Computed values

| Compound | Symmetry | System | Method | Remark | Result |
|---|---|---|---|---|---|
| monoclinic HfO2 | P21/c | Zr on Hf's site next to interstitial O, charge -1, spin 1/2, about C1 symmetry, nucleus: O with 3 Hf at 2.05 to 2.10 Å, 4.44 Å from the atom with the most spin | r²SCAN on HSE06 geometries | this charge is never the stable one | quadrupole coupling eQVzz/h of ¹⁷O -0.68 MHz; net spin on the atom (in its Voronoi cell) 0.021 electrons |
| α-cristobalite SiO2(101) with 4.9 single silanols per nm² | - | O atom (in C4H12NO3Si; bonded to 2 O; accepting an H bond from O) of the adsorbed product of the step O-SiH2(NEt2)* + O3 → O-SiH2(NEtCHMe-OOOH)* (earlier: SiH2(NEt2)2 binds at O-H and loses NEt2 as HNEt2), coverage 0.61 per nm² | PBEsol ΔSCF on r²SCAN+rVV10 geometries | not checked against measurements; the product may have lower forms; less sure, as electrons probably drifted into a level that the hole pulls down | core-level O 1s binding-energy shift (relative to O bonded to 2 O in gaseous O3) -6.60 eV |